Computed values

| Formula | Case | Functional | Remark | Result |
|---|---|---|---|---|
| amorphous HfO2 with 6.7 OH per nm² | reaction MoO2Cl2 → MoO2Cl* + Cl* at a full inhibitor layer of butylphosphonic acid (bound by BuPO3H2 + OH* → PC4H10O3* + H2O; 3.3 per nm²), less one molecule per cell,, 1.19 nm² cell, gas at 10 Pa | transition-state theory on HSE06-D3(BJ)//r2SCAN+rVV10 | not checked against measurements; one patch of a glass that a learned potential made; the product can fall back, so it assumes a further step that takes 1 s; with estimated vibrations | base-10 logarithm of the per-site net rate in s⁻¹ at 250 °C, assuming no competing reactions -1.6; base-10 logarithm of the per-site net rate in s⁻¹ at 400 °C, assuming no competing reactions -4.3; base-10 logarithm of the per-site net rate in s⁻¹ at 550 °C, assuming no competing reactions -6.0 |
| a-Si3N4 with 4.3 NH2/nm² and 4.3 NH/nm² | reaction RuCpEt(CO)2 → Ru(C5H5)Et(CO)* + CO (RuCpEt(CO)2 = dicarbonyl(cyclopentadienyl)(ethyl)ruthenium) at a full inhibitor layer of acetylacetone (enol) (bound by Hacac + NH2* → C5H7O2* + NH3; 3.4 per nm²), 1.16 nm² slab cell, gas phase at 10 Pa | transition-state theory on r2SCAN+rVV10 | not checked against measurements; a structure isn't fully relaxed; from a constrained structure, not a true saddle; its edge-sharing tetrahedra may be unusually reactive; one patch of a glass that a learned potential made; the final products' energy is unknown; the slab has a lower form; with estimated vibrations | base-10 logarithm of the per-site net rate in s⁻¹ at 150 °C, assuming no competing reactions -83.3; base-10 logarithm of the per-site net rate in s⁻¹ at 250 °C, assuming no competing reactions -67.5; base-10 logarithm of the per-site net rate in s⁻¹ at 350 °C, assuming no competing reactions -56.7 |
| clean (110) surface of tungsten | reaction Mo(PhEt)2 → C16H19Mo* + H* (by C-H scission; Mo(PhEt)2 = bis(ethylbenzene)molybdenum), 1.13 nm² slab cell, gas phase at 10 Pa | transition-state theory on rev-vdW-DF2//r2SCAN+rVV10 | this method missed its lab check on sticking probabilities; a lower, reacted state exists; a structure isn't fully relaxed; assumes that the H is carried off; crowded by its periodic images; the adsorbed molecule has a nearly broken bond | base-10 logarithm of the per-site net rate in s⁻¹ at 150 °C, assuming no competing reactions 3.7; base-10 logarithm of the per-site net rate in s⁻¹ at 250 °C, assuming no competing reactions 4.1; base-10 logarithm of the per-site net rate in s⁻¹ at 350 °C, assuming no competing reactions 4.1; base-10 logarithm of the per-site net rate in s⁻¹ at 450 °C, assuming no competing reactions 4.0 |
| amorphous Ta2O5 surface with an OH density of 4.7 nm⁻² | reaction [C2H3O2]* + MoO2Cl2 → Cl* + [C2H3O2]MoO2Cl* at a full inhibitor layer of acetic acid (bound by AcOH + OH* → C2H3O2* + H2O; 3.9 per nm²), less one molecule per cell,, 1.27 nm² slab cell, gas phase at 10 Pa | transition-state theory on optB88-vdW//r2SCAN+rVV10 | not checked against measurements; in the adsorbed product the ligand only bridges to the surface; one patch of a glass that a learned potential made; the product can fall back, so it assumes a further step that takes 1 s; the slab has a lower form; with estimated vibrations | base-10 logarithm of the per-site net rate in s⁻¹ at 250 °C, assuming no competing reactions -5.0; base-10 logarithm of the per-site net rate in s⁻¹ at 400 °C, assuming no competing reactions -5.4; base-10 logarithm of the per-site net rate in s⁻¹ at 550 °C, assuming no competing reactions -6.9 |
| clean TiSi2(001) with the C54 structure | reaction [C5H4N]* + HfCl4 → Cl* + [C5H4N]HfCl3* at a full inhibitor layer of pyridine (bound by pyridine → C5H4N* + H*; 3.8 per nm²), less one molecule per cell,, 1.57 nm² slab cell, gas phase at 10 Pa | transition-state theory on rev-vdW-DF2//r2SCAN+rVV10 | not checked against measurements; from a constrained structure, not a true saddle; the product can fall back, so it assumes a further step that takes 1 s; the slab has a lower form; the top may be a constrained point on the way into the layer; with estimated vibrations | base-10 logarithm of the per-site net rate in s⁻¹ at 150 °C, assuming no competing reactions -15.4; base-10 logarithm of the per-site net rate in s⁻¹ at 250 °C, assuming no competing reactions -15.1; base-10 logarithm of the per-site net rate in s⁻¹ at 350 °C, assuming no competing reactions -14.9 |
| amorphous SiO2 surface with an OH density of 4.1 nm⁻² | reaction O-H* + benzaldehyde → O-(benzaldehyde·H)*, 1.45 nm² slab cell, gas phase at 10 Pa | transition-state theory on optB88-vdW//r2SCAN+rVV10 | r2SCAN+rVV10 missed its lab check on sticking probabilities; one patch of a glass that a learned potential made; the product can fall back, so it assumes a further step that takes 1 s; the slab has a lower form | base-10 logarithm of the per-site net rate in s⁻¹ at 150 °C, assuming no competing reactions -7.7; base-10 logarithm of the per-site net rate in s⁻¹ at 250 °C, assuming no competing reactions -7.1; base-10 logarithm of the per-site net rate in s⁻¹ at 350 °C, assuming no competing reactions -8.3; base-10 logarithm of the per-site net rate in s⁻¹ at 450 °C, assuming no competing reactions -9.3 |
| amorphous Al2O3 (7.2 OH per nm²) that has undergone O-H* + MoOCl4 → O-MoOCl3* + HCl | reaction MoOCl3* + H2 → MoHOCl2* + HCl, 1.11 nm² slab cell, gas phase at 10 Pa | transition-state theory on rev-vdW-DF2//r2SCAN+rVV10 | not checked against measurements; one patch of a glass that a learned potential made; the slab has a lower form | base-10 logarithm of the per-site net rate in s⁻¹ at 150 °C, assuming no competing reactions -8.9; base-10 logarithm of the per-site net rate in s⁻¹ at 250 °C, assuming no competing reactions -6.8; base-10 logarithm of the per-site net rate in s⁻¹ at 350 °C, assuming no competing reactions -5.3; base-10 logarithm of the per-site net rate in s⁻¹ at 450 °C, assuming no competing reactions -4.2 |
| clean (0001) surface of ruthenium | reaction MoO2Cl2 → MoO2Cl* + Cl* at a full inhibitor layer of 3-hexyne (bound by hexyne → C6H9* + ½ H2; 3.2 per nm²), less one molecule per cell,, 1.57 nm² slab cell, gas phase at 10 Pa | transition-state theory on r2SCAN+rVV10 | not checked against measurements; from a constrained structure, not a true saddle; the top may be a constrained point on the way into the layer; with estimated vibrations | base-10 logarithm of the per-site net rate in s⁻¹ at 250 °C, assuming no competing reactions 4.2; base-10 logarithm of the per-site net rate in s⁻¹ at 400 °C, assuming no competing reactions 3.7; base-10 logarithm of the per-site net rate in s⁻¹ at 550 °C, assuming no competing reactions 2.8 |
| amorphous TiO2 surface with an OH density of 4.1 nm⁻² | reaction O-H* + HfCp2Me2 → O-Hf(C5H5)Me2* + CpH (HfCp2Me2 = bis(cyclopentadienyl)dimethylhafnium), 1.46 nm² slab cell, gas phase at 10 Pa | transition-state theory on HSE06-D3(BJ)//r2SCAN+rVV10 | r2SCAN+rVV10 missed its lab check on sticking probabilities; one patch of a glass that a learned potential made; with estimated vibrations | base-10 logarithm of the per-site net rate in s⁻¹ at 150 °C, assuming no competing reactions -2.0; base-10 logarithm of the per-site net rate in s⁻¹ at 250 °C, assuming no competing reactions -1.3; base-10 logarithm of the per-site net rate in s⁻¹ at 350 °C, assuming no competing reactions -1.5; base-10 logarithm of the per-site net rate in s⁻¹ at 450 °C, assuming no competing reactions -1.6 |
| native oxide of tungsten, modeled as amorphous WO3 with 4.1 OH per nm² | reaction O-H* + MoOF4 → O-MoOF3* + HF, 1.46 nm² slab cell, gas phase at 10 Pa | transition-state theory on HSE06-D3(BJ)//r2SCAN+rVV10 | r2SCAN+rVV10 missed its lab check on sticking probabilities; an unconfirmed saddle; an upper limit; one patch of a glass that a learned potential made; with estimated vibrations | base-10 logarithm of the per-site net rate in s⁻¹ at 150 °C, assuming no competing reactions 4.2; base-10 logarithm of the per-site net rate in s⁻¹ at 250 °C, assuming no competing reactions 3.9; base-10 logarithm of the per-site net rate in s⁻¹ at 350 °C, assuming no competing reactions 3.5; base-10 logarithm of the per-site net rate in s⁻¹ at 450 °C, assuming no competing reactions 3.2 |
| H/Si(100)-(2×1) at one H per dimer atom | reaction Si-H* + Ru(EtCp)2 → Si-Ru(EtCp)* + EtCpH (Ru(EtCp)2 = bis(ethylcyclopentadienyl)ruthenium) at a full inhibitor layer of butylphosphonic acid (bound by BuPO3H2 + H* → PC4H10O3* + H2; 5.1 per nm²), 1.18 nm² slab cell, gas phase at 10 Pa | transition-state theory on rev-vdW-DF2//r2SCAN+rVV10 | not checked against measurements; a surface atom is drawn up, over an unknown barrier; from a constrained structure, not a true saddle; its electronic state is in doubt; other bonds change too; the final products' energy is unknown; with estimated vibrations | base-10 logarithm of the per-site net rate in s⁻¹ at 150 °C, assuming no competing reactions -66.9; base-10 logarithm of the per-site net rate in s⁻¹ at 250 °C, assuming no competing reactions -54.7; base-10 logarithm of the per-site net rate in s⁻¹ at 350 °C, assuming no competing reactions -46.4 |
| O-covered TiN(111) (1 ML O in the sites the next N layer would occupy), 1/3 of the O carrying H | reaction O-H* + RuO4 → O* and (RuO4·H)*, 0.93 nm² slab cell, gas phase at 10 Pa | transition-state theory on rev-vdW-DF2//r2SCAN+rVV10 | this method missed its lab check on sticking probabilities; includes a rearrangement of the surface | base-10 logarithm of the per-site net rate in s⁻¹ at 150 °C, assuming no competing reactions 4.3; base-10 logarithm of the per-site net rate in s⁻¹ at 250 °C, assuming no competing reactions 4.3; base-10 logarithm of the per-site net rate in s⁻¹ at 350 °C, assuming no competing reactions 4.2; base-10 logarithm of the per-site net rate in s⁻¹ at 450 °C, assuming no competing reactions 4.2 |
| clean (111) surface of copper | reaction SiH3(NSi2H6) → SiH3* + NSi2H6*, 0.88 nm² slab cell, gas phase at 10 Pa | transition-state theory on rev-vdW-DF2//r2SCAN+rVV10 | this method missed its lab check on sticking probabilities; the product can fall back, so it assumes a further step that takes 1 s; with estimated vibrations | base-10 logarithm of the per-site net rate in s⁻¹ at 150 °C, assuming no competing reactions -12.2; base-10 logarithm of the per-site net rate in s⁻¹ at 250 °C, assuming no competing reactions -12.8; base-10 logarithm of the per-site net rate in s⁻¹ at 350 °C, assuming no competing reactions -13.1; base-10 logarithm of the per-site net rate in s⁻¹ at 450 °C, assuming no competing reactions -13.4 |
| bare Mo(110) | reaction Mo(NMe2)4 → Mo(NMe2)3* + NMe2* (Mo(NMe2)4 = tetrakis(dimethylamido)molybdenum) at a full inhibitor layer of acetic acid (bound by AcOH → C2H3O* + O* + ½ H2; 3.9 per nm²), 1.54 nm² cell, gas at 10 Pa | transition-state theory on r2SCAN+rVV10 | not checked against measurements; from a constrained structure, not a true saddle; the adsorbed precursor is ionized, so this holds only at about one per cell; the inhibitors move aside, over an unknown barrier; the product can fall back, so it assumes a further step that takes 1 s; the top may be a constrained point on the way into the layer; with estimated vibrations | base-10 logarithm of the per-site net rate in s⁻¹ at 150 °C, assuming no competing reactions -11.7; base-10 logarithm of the per-site net rate in s⁻¹ at 250 °C, assuming no competing reactions -12.7; base-10 logarithm of the per-site net rate in s⁻¹ at 350 °C, assuming no competing reactions -13.4 |
| hydroxylated m-ZrO2(-111) with 4.5 bridging OH/nm² | reaction O-H* + Ru(EtCp)2 → O-Ru(EtCp)* + EtCpH (Ru(EtCp)2 = bis(ethylcyclopentadienyl)ruthenium) at a full inhibitor layer of (dimethylamino)trimethylsilane (bound by SiMe3(NMe2) + H* → SiC3H9* + C2H7N; 3.0 per nm²), 1.33 nm² slab cell, gas phase at 10 Pa | transition-state theory on r2SCAN+rVV10 | not checked against measurements; from a constrained structure, not a true saddle; the final products' energy is unknown; with estimated vibrations | base-10 logarithm of the per-site net rate in s⁻¹ at 150 °C, assuming no competing reactions -67.1; base-10 logarithm of the per-site net rate in s⁻¹ at 250 °C, assuming no competing reactions -54.6; base-10 logarithm of the per-site net rate in s⁻¹ at 350 °C, assuming no competing reactions -46.2 |